crystal  symmetry  theory  energy above hull [meV/atom]  cohesive energy [eV/atom]  density [g/cm³]
ZnNa2AsH  P21/m  r²SCAN  0.0  2.21  3.44